We ran r2SCAN-D4//ωB97X-D3(BJ) on the gas-phase dissociative electron attachment e⁻ + ZrMeCl → ZrCl + CH3⁻ (remark: not checked against measurements; a ground state's spin is unsure) and found that its thermochemical threshold energy at 0 K is 3.02 eV.
When Sn on C's site in 3C-SiC (F-43m) (in the growth that favours it most, with chemical potentials relative to the elements of 0 eV for Sn and -0.59 eV for C) is calculated with r2SCAN with HSE06 band edges (remark: not converged with the cell's size; the defect may not keep this charge in a larger cell; an unsure finite-size correction; not checked against measurements), the formation energy with Fermi level at valence band top (charge +4) is 6.03 eV.
We ran optB88-vdW//rev-vdW-DF2 on the dissociation step *RuCl2(CO)2 → *RuCl2(CO) + *CO on N/Ru(0001) with 5.9 N atoms per nm² already on the surface (in-plane cell area 1.02 nm²) (remark: the same calculation in rev-vdW-DF2 missed its lab check on clean surfaces' barriers; the layer rearranges into a higher form than its reference, and a lower one may exist; the barrier may be too high, as the path starts above the reactants' lowest state; the saddle has no imaginary mode on a rigid slab) and found that its reverse activation barrier from the separately adsorbed products is 1.33 eV.
When wz-Al$_{0.67}$Sc$_{0.33}$N with a cation-site B concentration of 8.33% (zero pressure, one Al$_{28}$Sc$_{16}$B$_4$N$_{48}$ SQS, single-domain state) is calculated with r2SCAN+rVV10 (remark: not checked against measurements), the elastic constant C11 is 303 GPa, the elastic constant C12 is 153 GPa, the elastic constant C13 is 125 GPa, the elastic constant C33 is 196 GPa and the elastic constant C44 is 98 GPa.
We ran ωB97M(2)//PBE0-D3(BJ) on the gas-phase reaction ReCp(CO)2(OH2) → ReCp(CO)2 + H2O (remark: not checked against measurements) and found that its bond dissociation enthalpy at 298 K is 104.8 kJ/mol.
When C15 Al$_2$Sc (Fd$\bar{3}$m) (r²SCAN geometry) is calculated with LAK, the ballistic conductance per area (across the (001) plane) is 0.528 ×10¹⁵ S/m², the ballistic conductance per area (across the (110) plane) is 0.544 ×10¹⁵ S/m² and the ballistic conductance per area (across the (111) plane) is 0.545 ×10¹⁵ S/m².
We ran HSE06 on r2SCAN geometries on an O atom (bonded to 3 In and 1 Ga; 3.56 Å from the defect) at an O vacancy holding one H (charge -1; as H on metal; the missing O was bonded to 1 In, 1 Ga and 1 Zn; nearest metals In at 1.5 Å, Ga at 1.6 Å, Ga at 2.6 Å, Ga at 3.5 Å and Ga at 3.6 Å) in am-InGaZnO$_4$ (remark: such values missed their lab check; a learned potential made the glass; the structure isn't a minimum in HSE06; metals trap two of the electrons, and in HSE06 such forms are almost never as stable as charge +1) and found that its quadrupole coupling C_Q of ¹⁷O is -2.39 MHz.
We ran CCSD(T)//ωB97X-D3(BJ) on the gas-phase abstraction RuF5 + H → RuF4 + HF (remark: the same calculation in ωB97M-V missed its lab check on activation energies; its basis overbinds saddles with such heavy atoms, so the barrier is probably too low) and found that its activation enthalpy at 298 K (from separated reactants, quintet path) is -29.5 kJ/mol.
When Pt on Ga's site in β-Ga2O3 (C2/m) (on the Ga site with 6 O neighbours at a mean 2.00 Å, net spin 1 μB at charge 0 and 0 μB at charge -1) is calculated with DD-r2SCAN (remark: a lower electronic state was found; such values missed their lab check), the vertical photoionization energy (electron release from charge -1) is 2.30 eV.
We ran rev-vdW-DF2 on C/W(110) adlayer system with atomic C (slab cell with a surface area of 1.14 nm²) (remark: lies above a mixture of thinner and denser layers in rev-vdW-DF2) and found that its work function (5.3 per nm²) is 5.23 eV and its mean Bader charge per adsorbate (5.3 per nm²) is -1.30 e.
We ran harmonic transition-state theory on optB88-vdW//rev-vdW-DF2 on the reaction Ir(C2H4)2(Cp)* + O* → Ir(C2H4)2* + cyclo[CH(O)CHCHCHCH]* on Ir(211) (remark: the same calculation in rev-vdW-DF2 missed its lab check on barriers; only an estimate, as no saddle converged) and found that its log10 of the forward rate constant in s⁻¹ (200 °C, per site at unit coverages) is 4.6, its log10 of the forward rate constant in s⁻¹ (300 °C, per site at unit coverages) is 6.6, its log10 of the forward rate constant in s⁻¹ (400 °C, per site at unit coverages) is 8.0 and its log10 of the backward rate constant in s⁻¹ (300 °C, per site at unit coverages) is -4.1.
When initially clean bixbyite Y$_2$O$_3$(111) after adsorption of 3.1 HF/nm² (1.94 nm² slab cell) is calculated with r2SCAN+rVV10, the number of broken back bonds in the cell is 0.0.
When the gas-phase reaction Si2Cl6 → SiCl2SiCl3 + Cl is calculated with PBE0-D3(BJ) (remark: not checked against measurements), the reaction enthalpy at 298 K is 436.8 kJ/mol and the reaction entropy at 298 K and 1 bar is 158 J/(mol K).
When antipolar orthorhombic (Pbca) HfO2 with Y on 12.5% of the cation sites and compensating vacancies on 3.12% of the O sites, with the dopants filling adjacent cation planes in turn, normal to the polar phase's a axis (stress-free, Hf28Y4O62 cell) is calculated with r2SCAN+rVV10, the effective coordination number of Y is 6.3, the mean bond length of Y is 2.264 Å, the effective coordination number of Hf is 6.6, the mean bond length of Hf is 2.128 Å, the effective coordination number of O is 3.4 and the mean bond length of O is 2.137 Å.
When ZrO$_2$ in space group Pca2₁ (No. 29) (ε$_{xx}$ = ε$_{yy}$ = -2% referred to the polar phase's (001) plane, this phase's own lowest-energy orientation) is calculated with DFT-LDA (remark: not checked against measurements), the shortest edge of the pseudocubic cell is 4.916 Å, the middle edge of the pseudocubic cell is 5.109 Å and the longest edge of the pseudocubic cell is 5.232 Å.
When a Ga atom (bonded to 4 O; 3.88 Å from the defect) at an O vacancy holding one H (charge -1; as H on metal; the missing O was bonded to 1 In and 2 Ga; nearest metals Ga at 1.9 Å, In at 2.0 Å, Ga at 2.4 Å, Ga at 3.4 Å and Ga at 3.6 Å) in amorphous In-Ga-O with In:Ga = 1:5 is calculated with r2SCAN meta-GGA (remark: not checked against measurements; a learned potential made the glass; metals trap two of the electrons, and in HSE06 such forms are almost never as stable as charge +1; without the cell's charged background, about 0.2 eV higher per unit of positive charge; with the core hole its sign may differ), the initial-state Ga 1s binding-energy shift (relative to its element's mean in the defect-free film) is 0.11 eV and the initial-state Ga 1s binding-energy shift (relative to the same atom without the defect) is -0.12 eV.
We ran HSE06 hybrid DFT on Fe on the Sc site in ordered Sc$_{0.125}$Al$_{0.875}$N (Cm) (chemically ordered alloy) (remark: a charge may not be stable; this method missed its lab check) and found that its highest stable charge is 2 e.
When the Cu_4 cluster on NH$_2$/H-terminated Si(100)-(2×1) (one NH$_2$ and one H per dimer, all NH$_2$ on the same side of the dimer row) (energetically preferred 3D or upright adsorption geometry) is calculated with r2SCAN+rVV10 (remark: an atom lies within the surface), the shortest Cu-Cu distance within the cluster is 2.38 Å, the shortest distance to a surface H atom is 1.69 Å, the net Bader charge on the cluster is 0.09 e, the net Hirshfeld spin moment on the cluster is 0.0 μB and the adhesion energy against the free cluster frozen in this shape (positive if bound) is 5.86 eV.
We ran r2SCAN meta-GGA on an O atom (bonded to 4 In; 3.18 Å from the defect) at interstitial H (charge -1; as a hydroxyl; nearest metals In at 2.4 Å, In at 2.5 Å, In at 2.6 Å, In at 2.9 Å and In at 3.1 Å) in amorphous 10:1:1 indium-gallium-zinc oxide (remark: not checked against measurements; a learned potential made the glass; it may ionize in a larger cell; metals trap two of the electrons, and in HSE06 such forms are almost never as stable as charge +1; without the cell's charged background, about 0.2 eV higher per unit of positive charge; with the core hole its sign may differ) and found that its initial-state O 1s binding-energy shift (relative to its element's mean in the defect-free film) is 0.43 eV and its initial-state O 1s binding-energy shift (relative to the same atom without the defect) is -0.17 eV.
We ran rev-vdW-DF2 on dissociation of adsorbed SiClF into adsorbed SiF and an adsorbed Cl atom on Si-terminated IrSi(011) (axes b < a < c) (remark: not checked against measurements) and found that its reaction energy (each species adsorbed separately) is 0.04 eV.
When the reaction CO* → C* + O* on Rh(111) is calculated with harmonic transition-state theory on rev-vdW-DF2 (remark: this method missed its lab check on barriers), the log10 of the forward rate constant in s⁻¹ (200 °C) is -16.9, the log10 of the forward rate constant in s⁻¹ (300 °C) is -11.8, the log10 of the forward rate constant in s⁻¹ (400 °C) is -8.2, the log10 of the backward rate constant in s⁻¹ (300 °C, per site at unit coverages) is -2.7 and the log10 of the reaction probability per collision from the gas (300 °C) is -9.9.
We ran B2GP-PLYP-D3(BJ)//ωB97X-D3(BJ) on the gas-phase reaction e + Ni(PH$_3$) → Ni⁺ + PH$_3$ + 2e (remark: not checked against measurements) and found that its thermochemical threshold energy at 0 K is 9.68 eV.
We ran r2SCAN+rVV10//rev-vdW-DF2 on SiCl$_3$_ad on the Si termination of tetragonal MoSi$_2$(112) already bearing N adatoms at an areal density of 7.3 nm⁻² (slab cell with a surface area of 1.24 nm²) (remark: the same calculation in rev-vdW-DF2 missed its lab check on clean surfaces; the surface itself rearranges; the layer rearranges into a lower form than its reference; may include a further rebuilding of the surface) and found that its formation energy (against HCl(g), SiH4(g) and H2(g)) is -3.14 eV.
We ran a collision-limit estimate on CCSD(T)//PBE0-D3(BJ) on the gas-phase reaction VCl3(NCO) → VCl3 + NCO (remark: not checked against measurements; the program warned about an electronic state) and found that its log10 of an upper bound on the high-pressure rate constant in s⁻¹ (200 °C) is -18.6, its log10 of an upper bound on the high-pressure rate constant in s⁻¹ (300 °C) is -12.1 and its log10 of an upper bound on the high-pressure rate constant in s⁻¹ (400 °C) is -7.6.
We ran rev-vdW-DF2 on CH$_3$CO(ads) → CH$_3$C(ads) + O(ads) on NiSi(111) with mixed Ni/Si termination (remark: this method missed its lab check) and found that its activation barrier from the adsorbed reactant is 0.59 eV.
When CH$_3$* on F-precovered Mo(110), 7.1 F nm⁻² (slab cell with a surface area of 1.12 nm²) is calculated with rev-vdW-DF2 (remark: the layer rearranges into a higher form than its reference, and a lower one may exist), the shortest bond from adsorbate C to surface Mo is 2.30 Å and the longest C-H bond length within the adsorbate is 1.13 Å.
We ran LC-ωPBE-D3(BJ)/SMD//B3LYP-D4 with no outer waters on the aqueous conversion of [Zr(OH)4(H2O)2] (distorted octahedral, singlet) to [Zr(OH)4(H2O)3] (capped octahedral, singlet) (balanced with H2O(l)) (remark: not checked against measurements) and found that its standard Gibbs energy change at 25 °C is 34.2 kJ/mol.
When the reaction O-H* + MoOCl4 → O-MoOCl3* + HCl on O-covered TiN(111) (1 ML O in the sites the next N layer would occupy), 1/3 of the O carrying H (in-plane cell area 0.93 nm²) is calculated with rev-vdW-DF2//r2SCAN+rVV10 (remark: r2SCAN+rVV10 missed its lab check on barriers; a lower path may exist; includes a rearrangement of the surface), the activation barrier (from the adsorbed state) is 0.59 eV.
We ran DFT (PBEsol) on polar Pca2₁ ZrO$_2$ containing Gd on 12.5% of cation sites together with compensating O-site vacancies on 3.12% of O sites (single-domain (001) epitaxial film at 0% in-plane biaxial strain, single Zr$_{28}$Gd$_4$O$_{62}$ SQS, 1 ∥ long axis, 3 ∥ polarization defined relative to the fluorite phase) (remark: not checked against measurements; a more distorted form of the stress-free polar phase is lower) and found that its elastic constant C11 is 323 GPa, its elastic constant C22 is 347 GPa, its elastic constant C33 is 361 GPa, its elastic constant C23 is 132 GPa, its elastic constant C13 is 119 GPa and its elastic constant C12 is 138 GPa.
When the gas-phase reaction Se(NMe2)2 + H2O → Se(NMe2)(OH) + HNMe2 is calculated with transition-state theory on CCSD(T)//ωB97M-V (remark: not checked against measurements; the barrier from the reactants' complex may be much higher), the log10 of the rate per molecule in s⁻¹ under 100 Pa of the co-reactant (200 °C) is -13.5, the log10 of the rate per molecule in s⁻¹ under 100 Pa of the co-reactant (300 °C) is -10.6 and the log10 of the rate per molecule in s⁻¹ under 100 Pa of the co-reactant (400 °C) is -8.6.
We ran scalar-relativistic MP2 on an isolated pair of neutral O and Os atoms (lowest electronic state found, classical scattering by the repulsive part of the potential, by centre-of-mass energy) (remark: not checked against measurements) and found that its momentum-transfer cross section (at 100 eV) is 2.68 Å², its momentum-transfer cross section (at 300 eV) is 1.73 Å², its momentum-transfer cross section (at 1000 eV) is 0.930 Å² and its momentum-transfer cross section (at 3000 eV) is 0.454 Å².
We ran ωB97M-V//r2SCAN+rVV10 on the etch step *HfF4 + *O + HF(g) + HF(g) → *HfF4-F + *O-H + HF(g) (HF splitting its H-F bond over HfF4 and O, with a second HF as the proton's relay) on a-HfO$_2$ surface, F surface density 6.7 nm⁻² (initial first coordination shell of one Hf: O at 1.96, 2.03, 2.03 Å and F at 2.16, 2.18, 2.25, 2.43 Å, in-plane cell area 1.19 nm²) (remark: not checked against measurements; a barrierless path may exist; a higher saddle may lie on the way; one patch of a glass that a learned potential made; one site of one small amorphous model; other bonds change too; the saddle covers only a later part of the step; the saddle may be that of another motion; the surface is metastable, as it has a lower form) and found that its overall barrier (largest rise from any state to a later one, desorption included) is 1.02 eV.